DFT results

| compound | case | functional | remark | log₁₀ of the net reaction rate per surface site (s⁻¹) at 150 °C, side reactions ignored | log₁₀ of the net reaction rate per surface site (s⁻¹) at 250 °C, side reactions ignored | log₁₀ of the net reaction rate per surface site (s⁻¹) at 350 °C, side reactions ignored |
|---|---|---|---|---|---|---|
| monoclinic HfO<sub>2</sub>(-111) hydroxylated to 2.3 OH/nm² at terminal sites and 2.3 OH/nm² at bridging sites | reaction Hf(NMe2)4 → Hf(NMe2)3* + NMe2* (Hf(NMe2)4 = tetrakis(dimethylamido)hafnium) at a full inhibitor layer of aniline (bound by aniline + OH* → C6H6N* + H2O; 4.6 per nm²), less one molecule per cell,, 1.31 nm² cell, gas at 10 Pa | transition-state theory on optB88-vdW//r2SCAN+rVV10 | not checked against measurements; from a constrained structure, not a true saddle; the final products' energy is unknown; with estimated vibrations | -50.1 | -42.2 | -36.8 |